Relaxed structures from a DFT study of Cr on Zn's site in MgZn3Se4 (P-43m)

They can include metastable forms and reference structures, such as a clean host or a free molecule. Learned potentials proposed many of the starting structures, and made any amorphous part.

A periodic cell (CrMg6Se24Zn17, charge +4), relaxed in r2SCAN:
48
Lattice="-5.7376 -5.7376 5.7376 -5.7376 5.7376 5.7376 -5.7376 0 -11.4751" pbc="T T T"
Se -7.078 1.615 -7.342
Zn -8.484 -2.722 -5.864
Mg -5.659 -0.026 -5.694
Zn -8.725 3.014 -5.617
Se -7.192 -1.477 -4.263
Se -10.013 1.452 -4.279
Se -12.922 4.242 -4.273
Se -10.141 -4.115 -4.124
Se -12.847 -1.597 -4.127
Zn -8.478 0.114 -2.983
Cr -11.477 -2.843 -2.868
Zn -2.868 -0.031 -2.867
Zn -11.472 2.863 -2.874
Zn -5.733 2.861 -2.807
Se -10.111 -1.594 -1.598
Se -7.203 -4.229 -1.505
Se -4.255 -1.465 -1.467
Se -12.936 1.459 -1.464
Se -10.029 4.242 -1.468
Se -7.221 1.463 -1.446
Mg -5.723 -0.006 -0.009
Mg -0.08 -0.021 -0.043
Zn -8.603 2.858 0.028
Zn -8.486 -3.005 0.138
Mg -11.517 0.025 0.052
Se -10.028 -4.248 1.502
Se -12.938 -1.475 1.497
Se -7.212 -1.448 1.456
Se -9.989 1.442 1.455
Se -4.272 1.507 1.504
Se -7.224 4.271 1.468
Zn -2.97 -0.123 2.699
Zn -5.742 -2.87 2.803
Zn -8.61 -0.013 2.87
Zn -11.388 2.861 2.859
Zn -5.826 2.858 2.876
Zn -14.238 -0.123 3.038
Se -7.186 -4.243 4.235
Se -4.275 -1.473 4.245
Se -10.01 -1.446 4.28
Se -7.225 1.441 4.285
Se -4.292 4.261 4.265
Zn -8.738 -3.007 5.588
Mg -11.496 -0.003 5.749
Mg -5.703 0.02 5.689
Zn -8.612 2.859 5.708
Se -9.994 1.466 7.185
Zn -8.739 0.113 8.723

A periodic cell (CrMg6Se24Zn17, charge +4, net moment 4 μB), relaxed in r2SCAN with forces of up to 0.11 eV/Å left:
48
Lattice="-5.7376 -5.7376 5.7376 -5.7376 5.7376 5.7376 -5.7376 0 -11.4751" pbc="T T T"
Se -7.2 1.555 -7.287
Zn -8.558 -2.804 -5.794
Mg -5.713 0.029 -5.755
Mg -11.453 -0.001 -5.726
Zn -8.657 2.938 -5.688
Se -7.182 -1.464 -4.285
Se -9.998 1.484 -4.27
Se -10.026 -4.17 -4.18
Se -12.916 -1.549 -4.183
Zn -8.558 0.025 -2.954
Cr -11.482 -2.87 -2.86
Zn -2.875 -0.008 -2.869
Zn -11.475 2.881 -2.874
Zn -14.386 0.028 -2.786
Zn -5.745 2.87 -2.84
Se -10.033 -1.549 -1.553
Se -7.18 -4.258 -1.479
Se -4.258 -1.493 -1.476
Se -12.946 1.482 -1.467
Se -7.233 1.461 -1.474
Se -10.019 4.266 -1.461
Zn -8.579 -2.95 0.021
Mg -11.496 -0.003 -0.011
Mg -5.74 -0.011 -0.019
Zn -8.622 2.867 -0.019
Se -10.016 -4.258 1.495
Se -7.233 -1.488 1.46
Se -12.947 -1.448 1.491
Se -9.99 1.443 1.458
Se -4.298 1.482 1.483
Se -7.235 4.241 1.488
Zn -5.72 -2.872 2.835
Zn -2.895 -0.037 2.782
Zn -11.442 2.853 2.844
Zn -14.322 -0.034 2.95
Zn -8.601 -0.013 2.87
Zn -5.767 2.861 2.891
Se -7.21 -4.253 4.236
Se -9.989 -1.479 4.284
Se -4.269 -1.449 4.252
Se -7.221 1.445 4.279
Se -4.301 4.287 4.287
Zn -8.637 -2.945 5.716
Zn -8.587 2.865 5.739
Mg -5.77 -5.699 5.759
Mg -11.481 -0.013 5.759
Se -9.978 1.459 7.211
Se -7.2 4.264 7.196

A periodic cell (CrMg6Se24Zn17, charge +2, net moment 2 μB), relaxed in r2SCAN:
48
Lattice="-5.7376 -5.7376 5.7376 -5.7376 5.7376 5.7376 -5.7376 0 -11.4751" pbc="T T T"
Se -7.181 1.54 -7.266
Zn -8.553 -2.773 -5.795
Mg -5.691 0.005 -5.736
Zn -8.666 2.957 -5.679
Se -7.187 -1.454 -4.28
Se -10.006 1.464 -4.282
Se -12.935 4.247 -4.273
Se -10.042 -4.189 -4.203
Se -12.915 -1.531 -4.205
Cr -11.481 -2.855 -2.863
Zn -2.869 -0.015 -2.869
Zn -8.545 0.051 -2.939
Zn -11.476 2.862 -2.868
Zn -14.406 0.05 -2.798
Zn -5.738 2.862 -2.837
Se -7.185 -4.26 -1.473
Se -10.04 -1.53 -1.531
Se -4.261 -1.474 -1.474
Se -12.95 1.469 -1.452
Se -7.225 1.458 -1.461
Se -10.017 4.248 -1.464
Mg -11.504 0.008 0.024
Mg -5.739 -0.017 -0.016
Mg -0.048 0.007 0.001
Zn -8.606 2.859 0.019
Zn -8.552 -2.957 0.062
Se -10.02 -4.262 1.488
Se -12.954 -1.455 1.497
Se -7.22 -1.469 1.455
Se -10.003 1.447 1.459
Se -4.292 1.477 1.471
Se -7.216 4.263 1.473
Zn -5.738 -2.876 2.834
Zn -2.904 -0.04 2.765
Zn -8.606 -0.007 2.868
Zn -11.44 2.866 2.86
Zn -5.773 2.867 2.875
Zn -14.311 -0.039 2.971
Se -7.194 -4.262 4.249
Se -4.264 -1.454 4.242
Se -9.996 -1.466 4.279
Se -7.209 1.448 4.278
Se -4.292 4.282 4.283
Zn -8.664 -2.957 5.671
Mg -5.714 0.007 5.714
Zn -8.607 2.86 5.715
Mg -11.477 -0.016 5.754
Se -9.988 1.459 7.198

A periodic cell (CrMg6Se24Zn17, net moment 4 μB), relaxed in r2SCAN:
48
Lattice="-5.7376 -5.7376 5.7376 -5.7376 5.7376 5.7376 -5.7376 0 -11.4751" pbc="T T T"
Se -7.207 -1.435 -9.987
Se -9.988 -1.467 -7.202
Se -7.289 1.514 -7.141
Zn -8.523 -2.866 -5.805
Mg -5.739 0.04 -5.75
Mg -11.475 -5.698 -5.724
Zn -8.693 2.872 -5.672
Se -9.927 -4.224 -4.335
Se -7.176 -1.466 -4.287
Se -10.043 1.427 -4.235
Cr -11.479 -2.882 -2.868
Zn -8.593 -0.04 -2.867
Zn -2.87 -0.01 -2.868
Zn -11.475 2.877 -2.871
Zn -5.758 2.865 -2.886
Se -7.181 -4.261 -1.458
Se -4.26 -1.475 -1.462
Se -12.908 1.43 -1.504
Se -7.219 1.466 -1.48
Se -10.008 4.304 -1.488
Se -9.933 -1.513 -1.406
Mg -11.458 -0.033 -0.005
Mg -5.747 -0.002 -0.011
Zn -8.621 2.873 -0.022
Zn -8.545 -2.884 0.064
Se -10.002 -4.268 1.48
Se -12.964 -1.468 1.465
Se -7.176 -1.456 1.502
Se -10.003 1.465 1.456
Se -4.297 1.476 1.458
Se -7.219 4.261 1.464
Zn -5.72 -2.872 2.886
Zn -14.319 0.035 2.86
Zn -8.61 0.002 2.871
Zn -2.895 0.034 2.876
Zn -11.46 2.866 2.862
Zn -5.754 2.867 2.875
Se -10.042 -1.458 4.24
Se -7.212 -4.269 4.257
Se -7.212 1.466 4.282
Se -4.302 4.273 4.286
Zn -8.67 -2.889 5.673
Mg -5.759 -0.034 5.743
Mg -11.471 -0.001 5.752
Zn -8.595 2.873 5.758
Se -7.285 -1.516 7.145
Se -9.998 1.467 7.219
Zn -8.62 -0.036 8.604

A periodic cell (CrMg6Se24Zn17, charge -2, net moment 2 μB), relaxed in r2SCAN with forces of up to 0.15 eV/Å left:
48
Lattice="-5.7376 -5.7376 5.7376 -5.7376 5.7376 5.7376 -5.7376 0 -11.4751" pbc="T T T"
Se -7.359 1.406 -7.158
Zn -8.555 -2.894 -5.759
Mg -5.725 0.064 -5.804
Mg -11.481 -5.694 -5.726
Mg -11.504 -0.022 -5.693
Zn -8.669 2.849 -5.727
Se -9.948 -4.272 -4.34
Se -7.175 -1.447 -4.306
Se -12.908 -1.51 -4.203
Se -10.044 1.465 -4.243
Zn -2.868 0.001 -2.868
Zn -11.488 2.873 -2.865
Zn -8.581 0.003 -2.845
Cr -11.437 -3.017 -2.746
Se -7.197 -4.255 -1.477
Se -4.272 -1.469 -1.466
Se -12.932 1.433 -1.507
Se -7.175 1.498 -1.472
Se -10.006 4.295 -1.508
Se -9.962 -1.436 -1.438
Zn -8.615 -2.866 -0.018
Mg -11.461 -0.012 -0.007
Mg -5.747 0.008 -0.009
Zn -8.623 2.88 -0.024
Se -12.953 -1.481 1.435
Se -9.99 -4.269 1.47
Se -7.188 -1.471 1.473
Se -1.486 -1.449 1.458
Se -4.277 1.441 1.47
Se -10.002 1.47 1.467
Se -7.202 4.275 1.478
Zn -11.457 -2.842 2.849
Zn -14.338 0.03 2.824
Zn -11.483 2.871 2.838
Zn -5.746 -2.879 2.875
Zn -8.604 0.007 2.869
Zn -2.933 -0.043 2.896
Zn -5.717 2.872 2.863
Se -7.234 -4.244 4.281
Se -9.996 -1.454 4.274
Se -4.313 -1.5 4.3
Se -7.187 1.48 4.274
Mg -11.481 0.006 5.726
Zn -8.598 2.875 5.729
Zn -8.608 -2.821 5.787
Se -10.011 1.477 7.196
Zn -8.605 -0.034 8.575
Se -10.038 -1.442 10.016

A periodic cell (CrMg6Se24Zn17, charge -2, net moment 4 μB), relaxed in r2SCAN:
48
Lattice="-5.7376 -5.7376 5.7376 -5.7376 5.7376 5.7376 -5.7376 0 -11.4751" pbc="T T T"
Se -7.21 -1.455 -9.99
Zn -8.645 -0.038 -8.552
Se -10.034 -1.508 -7.152
Se -7.284 1.422 -7.165
Mg -5.748 0.027 -5.755
Mg -11.469 -5.712 -5.716
Zn -8.579 -2.909 -5.731
Zn -8.644 2.829 -5.744
Se -9.938 -4.314 -4.302
Se -7.199 -1.458 -4.281
Se -10.028 1.459 -4.24
Cr -11.479 -2.859 -2.857
Zn -5.757 -2.869 -2.866
Zn -2.87 0.001 -2.867
Zn -11.476 2.879 -2.868
Zn -8.59 -0.005 -2.85
Se -7.202 -4.303 -1.482
Se -4.275 -1.47 -1.469
Se -12.93 1.46 -1.499
Se -7.18 1.475 -1.477
Se -10.005 4.288 -1.482
Se -9.935 -1.419 -1.419
Zn -8.562 -2.846 -0.013
Mg -11.453 0.004 -0.022
Mg -5.741 -0.006 0.005
Zn -8.601 2.872 -0.021
Se -9.986 -4.262 1.448
Se -12.922 -1.506 1.415
Se -7.184 -1.469 1.494
Se -4.275 1.44 1.483
Se -10.022 1.508 1.455
Se -7.206 4.271 1.467
Zn -11.465 -2.877 2.846
Zn -14.309 -0.037 2.812
Zn -5.747 -2.881 2.892
Zn -8.605 0.036 2.864
Zn -5.723 2.87 2.862
Se -10.025 -1.464 4.238
Se -7.229 -4.263 4.29
Se -7.192 1.506 4.28
Se -4.285 4.28 4.28
Mg -11.471 -0.011 5.731
Zn -8.65 -2.844 5.75
Mg -5.765 0.001 5.757
Zn -8.612 2.87 5.755
Se -7.275 -1.422 7.162
Se -10.033 1.471 7.211
Zn -8.624 -0.009 8.584

A periodic cell (CrMg6Se24Zn17, charge -1, net moment 5 μB), relaxed in r2SCAN:
48
Lattice="-5.7376 -5.7376 5.7376 -5.7376 5.7376 5.7376 -5.7376 0 -11.4751" pbc="T T T"
Zn -8.629 -0.022 -8.569
Se -10.022 -1.495 -7.173
Se -7.282 1.423 -7.17
Mg -5.75 0.019 -5.763
Mg -11.465 -5.718 -5.711
Zn -8.576 -2.9 -5.731
Zn -8.641 2.834 -5.747
Se -9.931 -4.314 -4.307
Se -7.183 -1.464 -4.266
Se -10.023 1.457 -4.249
Zn -5.742 -2.873 -2.866
Cr -11.475 -2.849 -2.871
Zn -8.587 -0.001 -2.853
Zn -2.869 -0.002 -2.868
Zn -11.475 2.865 -2.869
Se -7.197 -4.282 -1.473
Se -4.27 -1.467 -1.464
Se -12.931 1.459 -1.491
Se -7.178 1.492 -1.473
Se -9.997 4.273 -1.476
Se -9.918 -1.418 -1.417
Zn -8.576 -2.847 -0.002
Mg -11.457 -0.014 -0.024
Mg -5.745 0.003 0.004
Zn -8.609 2.866 -0.014
Se -12.93 -1.498 1.435
Se -9.986 -4.273 1.453
Se -7.192 -1.456 1.499
Se -1.479 -1.467 1.475
Se -10.009 1.478 1.467
Se -4.279 1.456 1.472
Se -7.209 4.269 1.466
Zn -11.466 -2.87 2.835
Zn -14.319 -0.021 2.827
Zn -5.75 -2.867 2.902
Zn -8.612 0.013 2.872
Zn -5.736 2.863 2.866
Se -10.03 -1.457 4.243
Se -7.227 -4.271 4.285
Se -7.209 1.479 4.271
Se -4.297 4.271 4.267
Zn -8.64 -2.845 5.74
Mg -11.473 0.004 5.739
Zn -8.608 2.866 5.75
Mg -5.761 -0.015 5.762
Se -7.297 -1.419 7.156
Se -10.037 1.492 7.213
Zn -8.628 -0.003 8.59

A periodic cell (CrMg6Se24Zn17, charge +1, net moment 3 μB), relaxed in r2SCAN:
48
Lattice="-5.7376 -5.7376 5.7376 -5.7376 5.7376 5.7376 -5.7376 0 -11.4751" pbc="T T T"
Se -7.211 -1.462 -9.993
Se -10.012 -1.471 -7.198
Se -7.296 1.536 -7.206
Zn -8.522 -2.815 -5.792
Mg -5.713 0.049 -5.779
Mg -11.501 -5.69 -5.695
Mg -11.487 -0.027 -5.714
Zn -8.695 2.926 -5.684
Se -9.907 -4.218 -4.265
Se -7.16 -1.437 -4.304
Se -10.029 1.456 -4.261
Se -12.979 -1.509 -4.191
Cr -11.477 -2.938 -2.882
Zn -8.556 0.022 -2.926
Zn -2.869 -0.005 -2.868
Zn -11.478 2.872 -2.868
Zn -5.732 2.86 -2.865
Se -7.162 -4.269 -1.476
Se -9.99 -1.517 -1.543
Se -4.26 -1.475 -1.475
Se -12.926 1.456 -1.476
Se -7.217 1.468 -1.479
Se -10.004 4.275 -1.481
Zn -8.553 -2.913 0.011
Mg -11.47 -0.026 -0.021
Mg -5.749 -0.014 -0.02
Zn -8.611 2.865 0.002
Se -10.002 1.445 1.447
Se -9.997 -4.257 1.463
Se -12.936 -1.477 1.46
Se -7.211 -1.472 1.464
Se -4.315 1.468 1.477
Se -7.218 4.261 1.475
Zn -2.926 -0.024 2.827
Zn -11.446 2.872 2.844
Zn -5.744 -2.876 2.866
Zn -14.277 -0.036 2.913
Zn -8.607 -0.007 2.868
Zn -5.769 2.872 2.893
Se -7.215 -4.255 4.278
Se -10.006 -1.47 4.274
Se -7.213 1.445 4.291
Se -4.321 4.302 4.303
Zn -8.664 -2.913 5.724
Zn -8.603 2.866 5.734
Mg -11.468 -0.013 5.76
Se -10.001 1.473 7.215
Zn -8.665 0.027 8.662

A periodic cell (CrMg6Se24Zn17, charge +3, net moment 1 μB), relaxed in r2SCAN with forces of up to 0.12 eV/Å left:
48
Lattice="-5.7376 -5.7376 5.7376 -5.7376 5.7376 5.7376 -5.7376 0 -11.4751" pbc="T T T"
Se -7.172 1.548 -7.275
Zn -8.536 -2.776 -5.81
Mg -11.445 -0.006 -5.754
Mg -5.686 0 -5.739
Zn -8.671 2.962 -5.674
Se -7.176 -1.456 -4.28
Se -9.997 1.468 -4.29
Se -12.925 4.241 -4.276
Se -10.041 -4.181 -4.198
Se -12.901 -1.533 -4.203
Cr -11.476 -2.86 -2.867
Zn -2.865 -0.011 -2.87
Zn -8.542 0.052 -2.948
Zn -11.471 2.854 -2.874
Zn -14.398 0.045 -2.8
Zn -5.74 2.864 -2.835
Se -7.186 -4.258 -1.485
Se -10.047 -1.529 -1.538
Se -4.246 -1.48 -1.477
Se -12.948 1.469 -1.455
Se -7.224 1.457 -1.467
Se -10.022 4.242 -1.467
Mg -11.502 -0.007 0.009
Mg -5.738 -0.018 -0.02
Mg -0.051 0.004 -0.004
Zn -8.611 2.856 0.004
Zn -8.541 -2.964 0.066
Se -7.214 -1.474 1.45
Se -10.019 -4.256 1.487
Se -12.956 -1.454 1.493
Se -9.987 1.434 1.453
Se -4.279 1.478 1.477
Se -7.223 4.257 1.474
Zn -5.727 -2.87 2.825
Zn -2.898 -0.062 2.756
Zn -8.603 -0.036 2.867
Zn -11.417 2.848 2.852
Zn -5.785 2.846 2.875
Zn -14.308 -0.06 2.976
Se -7.191 -4.249 4.241
Se -4.253 -1.454 4.241
Se -9.998 -1.473 4.279
Se -7.22 1.438 4.276
Se -4.297 4.285 4.277
Zn -8.669 -2.96 5.662
Zn -8.596 2.853 5.727
Mg -11.476 -0.017 5.751
Se -9.984 1.455 7.2

A periodic cell (CrMg6Se24Zn17, charge +3, net moment 3 μB), relaxed in r2SCAN:
48
Lattice="-5.7376 -5.7376 5.7376 -5.7376 5.7376 5.7376 -5.7376 0 -11.4751" pbc="T T T"
Se -7.188 1.548 -7.268
Zn -8.547 -2.786 -5.799
Mg -11.447 0.002 -5.75
Mg -5.699 0.011 -5.747
Zn -8.664 2.949 -5.677
Se -7.189 -1.454 -4.282
Se -10.003 1.467 -4.282
Se -12.94 4.25 -4.271
Se -10.036 -4.186 -4.205
Se -12.914 -1.534 -4.203
Cr -11.48 -2.859 -2.864
Zn -8.556 0.04 -2.946
Zn -2.87 -0.004 -2.876
Zn -11.47 2.867 -2.874
Zn -14.388 0.038 -2.791
Zn -5.741 2.867 -2.842
Se -7.184 -4.26 -1.472
Se -10.04 -1.531 -1.533
Se -4.261 -1.484 -1.473
Se -12.946 1.478 -1.462
Se -7.231 1.453 -1.468
Se -10.015 4.256 -1.468
Zn -8.566 -2.952 0.042
Mg -11.505 0.007 0.007
Mg -5.737 -0.013 -0.016
Mg -0.041 0.01 0.008
Zn -8.612 2.863 -0.008
Se -10.022 -4.262 1.494
Se -7.233 -1.483 1.462
Se -12.953 -1.449 1.497
Se -9.998 1.447 1.463
Se -4.296 1.477 1.474
Se -7.233 4.243 1.487
Zn -5.73 -2.871 2.839
Zn -2.898 -0.036 2.772
Zn -11.444 2.866 2.848
Zn -8.604 -0.004 2.865
Zn -5.763 2.864 2.882
Zn -14.313 -0.031 2.96
Se -4.262 -1.453 4.244
Se -7.202 -4.265 4.251
Se -9.995 -1.472 4.287
Se -7.216 1.443 4.285
Se -4.291 4.284 4.284
Zn -8.651 -2.95 5.689
Zn -8.599 2.864 5.728
Mg -11.474 -0.012 5.759
Se -9.988 1.457 7.212

A periodic cell (CrMg12Se48Zn35, charge +2, net moment 2 μB), relaxed in r2SCAN:
96
Lattice="5.7376 11.4751 5.7376 5.7376 5.7376 -11.4751 -5.7376 11.4751 -5.7376" pbc="T T T"
Se 1.438 18.754 -15.684
Zn 2.908 17.17 -14.265
Se 4.27 12.932 -12.938
Se 1.458 15.726 -12.939
Se 4.263 24.412 -12.935
Zn 2.883 14.342 -11.462
Mg 0.027 17.198 -11.458
Zn 2.912 20.028 -11.415
Se 1.475 12.926 -10.004
Se 7.195 12.966 -10.006
Se -1.474 15.748 -10.019
Se 4.27 15.753 -10.009
Se 1.453 18.687 -9.998
Se 4.262 21.492 -10.014
Se 7.207 24.412 -10.002
Se 4.321 9.933 -9.921
Cr 5.747 8.596 -8.588
Zn -0.003 14.349 -8.604
Zn 5.743 14.383 -8.596
Zn 2.875 17.214 -8.603
Zn 0.006 20.09 -8.57
Zn 5.73 20.072 -8.606
Zn 2.857 22.945 -8.604
Zn 5.731 25.789 -8.608
Zn 2.834 11.532 -8.528
Se 4.291 7.273 -7.264
Se 7.177 9.953 -7.279
Se 1.452 10.008 -7.211
Se -1.492 12.947 -7.201
Se 4.281 12.965 -7.201
Se 1.467 15.744 -7.215
Se 7.21 15.765 -7.199
Se 4.262 18.69 -7.205
Se 1.47 21.487 -7.197
Se 7.214 21.483 -7.195
Se 4.268 24.409 -7.21
Zn 8.59 14.345 -5.75
Zn -2.827 14.432 -5.789
Mg 11.44 17.204 -5.751
Zn 8.564 20.018 -5.786
Zn 2.822 8.69 -5.681
Mg -0.015 11.491 -5.724
Mg 5.706 11.491 -5.725
Zn 2.859 14.361 -5.726
Mg 0.015 17.223 -5.743
Mg 5.724 17.221 -5.742
Zn 2.858 20.079 -5.732
Mg 5.729 22.941 -5.736
Zn 2.871 25.805 -5.747
Se 1.469 7.211 -4.284
Se -1.492 10.014 -4.268
Se 4.281 10.011 -4.254
Se 1.472 12.945 -4.27
Se 7.21 12.934 -4.285
Se -1.455 15.744 -4.259
Se 10.012 15.733 -4.271
Se 4.271 15.75 -4.269
Se 1.462 18.689 -4.26
Se 7.195 18.701 -4.259
Se 4.255 21.491 -4.267
Zn 2.884 5.759 -2.874
Zn -0.002 8.621 -2.862
Zn 2.879 11.502 -2.852
Zn 5.736 14.344 -2.886
Zn 0.04 14.352 -2.856
Zn 2.863 17.215 -2.876
Zn 8.559 17.166 -2.941
Zn -0.01 20.089 -2.877
Zn 5.69 20.087 -2.867
Zn 2.846 22.952 -2.881
Se 1.456 4.279 -1.489
Se 4.266 7.21 -1.461
Se 1.47 10.018 -1.478
Se -1.462 12.956 -1.469
Se 4.286 12.956 -1.467
Se 1.481 15.752 -1.465
Se 7.22 15.751 -1.476
Se 4.256 18.684 -1.464
Se 1.457 21.494 -1.458
Mg 0.033 5.756 -0.009
Zn 2.87 8.626 -0.01
Mg 0.015 11.478 0.009
Mg 5.737 11.477 0.003
Zn 2.873 14.341 -0.007
Mg 0.011 17.207 -0.002
Mg 5.732 17.214 -0.016
Zn 2.85 20.073 -0.006
Se 4.266 10.01 1.467
Se 1.471 12.957 1.471
Se 7.202 12.954 1.463
Se 4.271 15.752 1.455
Zn 2.922 5.81 2.795
Zn 5.727 14.349 2.837
Zn 2.862 11.475 2.852
Zn 2.873 17.201 2.859
Se 4.277 12.949 4.26

A periodic cell (CrMg12Se48Zn35, net moment 4 μB), relaxed in r2SCAN:
96
Lattice="5.7376 11.4751 5.7376 5.7376 5.7376 -11.4751 -5.7376 11.4751 -5.7376" pbc="T T T"
Zn -0.001 14.359 -14.343
Zn 2.882 22.929 -14.325
Se 1.46 15.785 -12.959
Se 4.253 12.944 -12.933
Se 4.271 24.428 -12.934
Mg 5.719 11.451 -11.474
Zn 2.852 14.363 -11.491
Mg -0.016 17.242 -11.473
Zn 2.924 20.064 -11.42
Se 4.211 9.967 -10.055
Se 1.478 12.946 -10.023
Se 7.2 12.909 -9.994
Se 4.269 15.733 -10.007
Se -1.474 15.751 -10.009
Se 1.481 18.677 -9.996
Se 4.296 21.488 -9.98
Se 7.207 24.43 -10.004
Zn 2.854 5.766 -8.588
Cr 5.744 8.596 -8.599
Zn 2.856 11.451 -8.621
Zn 0.015 14.349 -8.634
Zn 5.734 14.325 -8.606
Zn 2.87 17.192 -8.606
Zn 0.002 20.075 -8.604
Zn 5.735 20.063 -8.604
Zn 2.873 22.949 -8.607
Zn 8.599 22.946 -8.606
Se 1.449 10.013 -7.199
Se 4.277 12.904 -7.217
Se -1.448 12.954 -7.243
Se 1.477 15.727 -7.206
Se 7.208 15.735 -7.214
Se 4.267 18.666 -7.208
Se 9.998 18.681 -7.211
Se 1.474 21.479 -7.21
Se 7.183 21.48 -7.229
Se 4.271 24.427 -7.208
Se 4.197 7.252 -7.138
Se 7.272 9.966 -7.15
Zn -2.81 14.38 -5.784
Zn 8.556 20.062 -5.778
Mg -0.003 5.738 -5.735
Zn 2.811 8.643 -5.676
Mg 5.759 11.448 -5.736
Mg -5.719 11.503 -5.736
Mg -0.012 11.492 -5.739
Zn 2.881 14.319 -5.749
Zn 8.618 14.364 -5.723
Mg 0.019 17.217 -5.744
Mg 5.73 17.192 -5.74
Zn 2.875 20.077 -5.744
Mg 5.737 22.949 -5.742
Se -1.471 10.006 -4.275
Se 4.268 10.013 -4.251
Se 1.474 12.939 -4.267
Se 7.214 12.948 -4.273
Se -4.197 12.986 -4.329
Se 4.262 15.728 -4.269
Se -1.445 15.755 -4.271
Se 10.012 15.785 -4.252
Se 1.479 18.685 -4.269
Se 7.185 18.677 -4.28
Se 4.267 21.481 -4.272
Se 1.431 7.217 -4.243
Zn 2.857 5.745 -2.879
Zn -2.855 11.495 -2.888
Zn 2.867 11.474 -2.855
Zn 0.006 14.338 -2.87
Zn 5.738 14.335 -2.87
Zn 2.865 17.201 -2.87
Zn 0.002 20.078 -2.873
Zn 5.73 20.079 -2.869
Zn 2.867 22.95 -2.875
Zn -0.025 8.613 -2.85
Se 1.473 4.272 -1.48
Se 4.271 7.196 -1.473
Se 1.474 9.993 -1.464
Se -1.453 12.939 -1.456
Se 4.271 12.943 -1.46
Se 1.467 15.741 -1.466
Se 7.204 15.741 -1.47
Se 4.265 18.677 -1.471
Se 1.466 21.485 -1.473
Zn 2.859 8.577 0.002
Mg 0.01 11.46 0.006
Mg 5.737 11.466 0.003
Zn 2.866 14.34 0
Zn 8.604 14.342 0
Mg 0.005 17.215 0.006
Zn 2.866 20.083 -0.009
Se 4.261 9.987 1.461
Se 1.471 12.936 1.471
Se 7.203 12.945 1.467
Se 4.262 15.743 1.469
Zn 2.876 11.463 2.865
Zn 5.733 14.343 2.865

A periodic cell (CrMg12Se48Zn35, charge -1, net moment 5 μB), relaxed in r2SCAN:
96
Lattice="5.7376 11.4751 5.7376 5.7376 5.7376 -11.4751 -5.7376 11.4751 -5.7376" pbc="T T T"
Mg 0.019 17.231 -17.19
Zn 2.863 11.475 -14.335
Zn -0.002 14.364 -14.345
Zn 2.894 22.958 -14.307
Se 1.472 15.76 -12.952
Se 4.266 12.944 -12.938
Zn 2.87 8.64 -11.464
Mg 5.718 11.455 -11.452
Zn 2.856 14.349 -11.489
Mg -0.019 17.233 -11.495
Zn 2.887 20.113 -11.473
Mg 5.741 22.96 -11.469
Se 4.203 10.05 -10.036
Se 1.449 12.966 -10.023
Se 4.27 15.739 -10.011
Se -1.474 15.75 -10.008
Se 1.476 18.685 -10.02
Se 4.288 21.496 -9.987
Zn 2.86 5.748 -8.565
Zn 0.013 8.603 -8.608
Cr 5.748 8.609 -8.594
Zn -2.86 11.478 -8.606
Zn 2.853 11.475 -8.635
Zn -0.007 14.35 -8.627
Zn 5.735 14.326 -8.61
Zn 2.862 17.211 -8.621
Zn 5.735 20.084 -8.608
Zn 2.867 22.96 -8.614
Se 4.197 7.171 -7.156
Se 1.468 10.007 -7.206
Se 7.29 10.056 -7.161
Se -1.442 12.942 -7.228
Se 4.267 12.932 -7.211
Se 1.47 15.742 -7.215
Se 7.204 15.738 -7.21
Se 4.274 18.669 -7.213
Se 10.007 18.686 -7.195
Se 1.47 21.481 -7.214
Se 7.189 21.483 -7.219
Se 4.266 24.43 -7.207
Mg 5.76 11.455 -5.758
Zn 2.874 14.333 -5.751
Zn 2.878 20.077 -5.751
Zn 2.863 2.872 -5.733
Mg -0.003 5.735 -5.733
Zn -2.866 8.614 -5.744
Zn 2.854 8.579 -5.734
Mg -0.001 11.47 -5.744
Zn -2.856 14.312 -5.736
Zn 8.611 14.353 -5.725
Mg 0.003 17.209 -5.741
Mg 5.743 17.207 -5.733
Mg 5.737 22.954 -5.745
Se -1.447 9.988 -4.276
Se 4.265 10.006 -4.279
Se -4.197 12.904 -4.313
Se 1.466 12.943 -4.274
Se 7.198 12.953 -4.267
Se 4.264 15.737 -4.27
Se -1.463 15.75 -4.272
Se 9.998 15.761 -4.257
Se 1.472 18.687 -4.277
Se 7.206 18.68 -4.274
Se 4.272 21.478 -4.276
Se 1.449 7.192 -4.246
Zn -0.001 2.874 -2.854
Zn 2.857 5.725 -2.864
Zn -0.01 8.591 -2.869
Zn 5.738 8.604 -2.891
Zn -2.858 11.478 -2.902
Zn 2.864 11.459 -2.879
Zn -0.01 14.343 -2.873
Zn 5.727 14.332 -2.862
Zn 2.864 17.209 -2.873
Zn 0.017 20.096 -2.866
Se 1.472 4.264 -1.455
Se 4.274 7.205 -1.475
Se 1.466 9.997 -1.47
Se -1.462 12.94 -1.466
Se 4.255 12.932 -1.467
Se 1.465 15.748 -1.468
Se 7.179 15.723 -1.46
Se -1.438 18.716 -1.456
Se 4.268 18.677 -1.473
Se 1.476 21.493 -1.474
Zn 2.865 8.594 -0.002
Mg 0.003 11.474 -0.002
Mg 5.741 11.474 -0.003
Zn 2.862 14.343 -0.001
Se 1.478 7.196 1.472
Se 4.273 10.005 1.463
Se 1.473 12.937 1.474
Se 7.202 12.944 1.474
Se 4.261 15.742 1.472
Se 1.474 18.694 1.471
Zn 2.884 11.473 2.881
